{"compound": "methylated amorphous SiO2 (a model of SiOCH), with 2.8 Si-CH3 and 1.4 OH per nm², carrying the product of O-H* + MoCl5 → O-MoCl4* + HCl", "system": "H2 adsorbed, 1.45 nm² cell", "method": "transition-state theory on optB88-vdW//r2SCAN+rVV10", "remark": "not checked against measurements; one patch of a glass that a learned potential made; the reference surface relaxed to a lower form; the slab may have a lower form", "lg(k_des/s⁻¹), molecular desorption, T = 150 °C": 12.3, "lg(k_des/s⁻¹), molecular desorption, T = 250 °C": 12.2, "lg(k_des/s⁻¹), molecular desorption, T = 350 °C": 12.1, "lg(k_des/s⁻¹), molecular desorption, T = 450 °C": 12.1}
{"compound": "amorphous Si3N4 with 4.3×10¹⁴ cm⁻² NH2 and 4.3×10¹⁴ cm⁻² NH", "system": "dicarbonyl(cyclopentadienyl)(ethyl)ruthenium adsorbed on a full inhibitor layer of acetylacetone (enol) (bound by Hacac + NH2* → C5H7O2* + NH3; 3.4 per nm²), supercell area of 1.16 nm²", "method": "transition-state theory on rev-vdW-DF2//r2SCAN+rVV10", "remark": "not checked against measurements; one patch of a glass that a learned potential made; the slab has a lower form; with estimated vibrations", "lg(k_des/s⁻¹), molecular desorption, T = 150 °C": 12.3}
{"compound": "bare TiN(100) slab", "system": "tricarbonyl(2,3-dimethylbutadiene)ruthenium adsorbed on a full inhibitor layer of butylphosphonic acid (bound by BuPO3H2 → PC4H10O3* + ½ H2; 5.6 per nm²), less one molecule per cell,, supercell area of 1.78 nm²", "method": "transition-state theory on r2SCAN+rVV10", "remark": "not checked against measurements; its electronic state is in doubt; with estimated vibrations", "lg(k_des/s⁻¹), molecular desorption, T = 150 °C": 12.7}
{"compound": "clean W(110) surface", "system": "(cyclopentadienyl)tris(dimethylamido)hafnium adsorbed on a full inhibitor layer of octylphosphonic acid (bound by OctPO3H2 → PC8H18O3* + ½ H2; 5.4 per nm²), less one molecule per cell,, supercell area of 1.48 nm²", "method": "transition-state theory on optB88-vdW//r2SCAN+rVV10", "remark": "not checked against measurements; the reference layer relaxed to a lower form; with estimated vibrations", "lg(k_des/s⁻¹), molecular desorption, T = 150 °C": 9.6, "lg(k_des/s⁻¹), molecular desorption, T = 250 °C": 11.4, "lg(k_des/s⁻¹), molecular desorption, T = 350 °C": 12.6}